[ωB97X-D3(BJ)] entrance-channel complex of the gas-phase TiI₄ + CH₃CH₂OH → Ti(CH₃CH₂O)I₃ + HI protolysis, total electron spin 0: r(Ti–I) of the scissile bond = 2.58 angstrom, Ti-I MBO (bond broken on reaction) = 1.10, r(H–O) of the scissile bond = 0.97 angstrom, H-O MBO (bond broken on reaction) = 0.92, distance between the Ti and O atoms that become bonded in the reaction = 2.18 angstrom, Mayer bond order (MBO) of the Ti–O bond created during the reaction = 0.33
[harmonic transition-state theory on optB88-vdW//rev-vdW-DF2] reaction Cu(hfac)(cod)* → Cu(cod)* + hfac* on Al-terminated θ-CuAl2(001) precovered with 21.9 Cu per nm², 1.83 nm² cell, cod: 1,5-cyclooctadiene, hfac: hexafluoroacetylacetonate (remark: the same calculation in rev-vdW-DF2 missed its lab check on clean surfaces' barriers; the saddle has no imaginary mode on a rigid slab; the surface itself rearranges; counts from the reactant's rearranged layer; the layer is metastable; an earlier saddle may be higher; may be too fast, as any rise to the separated fragments isn't counted): log10 of the fraction of gas-phase collisions with the surface that lead to reaction at 300 °C = 0.0
[r2SCAN+rVV10] a-SiO₂ with 4.1 surface OH sites per nm², band of the Si-O stretch of OH bonded to Si (mixed with the symmetric Si-O stretch of OH bonded to Si; motion of the slab's own bonds; the 3rd highest in wavenumber of 3 such; one mode per cell) at the reacting site after the step O-H* + SiMe3Cl → O-SiMe3* + HCl, slab model with a cell area of 1.5 nm² (remark: one small patch, and a learned potential made the glass; the product may have lower forms): ⟨d⟩ of the stretching bonds = 1.631 angstrom, Cartesian interatomic force constant along the bond = 26.0 eV/Å², assigned motion's contribution to the vibrational band = 38 %
[RPBE//rev-vdW-DF2] Hf(NH₃)Br* dissociation to Hf(NH₃)* + Br* on the HfN(100) surface exposing both Hf and N (remark: this method puts whole depositions too far uphill): reaction energy at infinite separation of the adsorbed species = 0.48 eV
[DFT-LDA] polar orthorhombic (Pca21) HfO₂ with Ca on 6.25% of the cation sites and compensating vacancies on 3.12% of the O sites, uniform cation-plane-crossing switching path through Pbcm (oxygen crosses), (111) film, ε_biax = -2%, one quasirandom Hf₃₀Ca₂O₆₂ cell (remark: the same calculation in r2SCAN+rVV10 missed its lab check; real films switch at far lower fields): Ec,int from the path's maximum slope, forward direction = 17.8 MV/cm, intrinsic coercive field from the maximum slope of the switching path, backward = 20.0 MV/cm
[DD-PBE0 on HSE06 geometries] carbon [No. 227], Os at a substitutional site (Os_C), charge +1, spin 1/2, about D2d symmetry, nucleus: C with 4 C at 1.54 to 1.56 Å, 2.97 Å from the atom with the most spin, mean of 4 alike: isotropic ¹³C hyperfine coupling constant = -0.95 MHz, ¹³C anisotropic hyperfine parameter b (A∥ = a + 2b) = 0.71 MHz, ∫(ρ↑ − ρ↓) dV over the atom's Voronoi cell = 0.001 electrons
[DFT-LDA] parallel MoGe₂N₄ bilayer with the top layer sliding from AbBcBbA BcCaCcB to AbBcBbA CaAbAaC stacking, bottom-up stacking notation, uppercase anions (remark: not checked against measurements): EDW (shear wall, FK model) = 1.543 eV/nm, formation energy of a tensile domain wall within the FK model = 2.666 eV/nm, tensile domain-wall width w from the Frenkel-Kontorova (FK) model = 10.93 nm
[harmonic transition-state theory on rev-vdW-DF2] cyclo[C(CH₂CH₃)CH₂CH₂CHCH]* → EtCpH* + H* on Ir(100), EtCpH: 1-ethylcyclopentadiene (remark: this method missed its lab check on barriers): log10 kf(200 °C) in s⁻¹ = 12.9, log10 kf(300 °C) in s⁻¹ = 12.9, log10 kf(400 °C) in s⁻¹ = 12.9, log10 of the reverse rate constant in s⁻¹ at 300 °C, per site at unit coverages = 4.5
[TASK on r2SCAN geometries] Ti-doped InAs (F-43m, 5.6×10²⁰ cm⁻³, 3.12% of In sites substituted), periodic neutral doping, host r2SCAN-rVV10 lattice, site symmetry -42m, without spin-orbit coupling (remark: not checked against measurements; another form is close in energy, and other methods may prefer it): computed majority-spin in-gap impurity band centroid above the valence band edge = 0.58 eV, computed in-gap impurity band minimum above the VBM (majority spin) = 0.56 eV, computed majority-spin in-gap impurity band maximum above the valence band edge = 0.63 eV, electron filling of the in-gap majority-spin dopant band = 100 %, Ti-projected weight of the in-gap impurity band (majority spin) = 79 %, projection of the spin-up (majority) in-gap impurity band onto the atoms adjacent to Ti = 4 %
[PBEsol ΔSCF on r2SCAN+rVV10 geometries] W(110) with one threefold-site O atom per two top-layer W atoms (2×1 periodicity), Cl atom (bonded to 3 W of the surface) of the adsorbed product of the step HfCl4 → HfCl3* + Cl*, areal coverage of 0.88 per square nanometer (remark: its lab check passed, but had no case like this; the product may have lower forms): binding energy of the Cl 2p3/2 photoemission line (zero at the Fermi level, calibrated using one measured line) = 199.28 eV
[RPBE ΔSCF on r2SCAN+rVV10 geometries] pristine rhodium (111) substrate, surface Rh atom (bonded to H and 9 Rh; level with the adsorbate-free surface's top heavy atom) beside the adsorbed product of the step SiH2Cl* → SiH2* + Cl* (earlier: SiH2Cl2 dissociates at its bond to Cl), areal coverage of 1.01 per square nanometer (remark: its lab check passed, but had no case like this; the product may have lower forms): binding energy of the Rh 3d5/2 photoemission line (zero at the Fermi level, calibrated using one measured line) = 306.65 eV, ΔBE(Rh 3d5/2) vs. the substrate peak = -0.57 eV
[transition-state theory on rev-vdW-DF2//r2SCAN+rVV10] H-terminated InN(0001), reaction N2H4(g) + H* → N2H3* + H2(g) (exchange with a surface group; the molecule's H atom bonds to the surface group's H atom, and the rest of the molecule stays on the surface) at a surface In atom, H on 3 of every 4 surface atoms, 1.30 nm² slab cell (remark: not checked against measurements; other bonds change too): log10 of the rate coefficient in s⁻¹ for crossing the barrier out of the adsorbed state at 400 °C = 7.9, log10 of the rate coefficient in s⁻¹ for crossing the barrier out of the adsorbed state at 550 °C = 8.9, log10 of the rate coefficient in s⁻¹ for crossing the barrier out of the adsorbed state at 700 °C = 9.6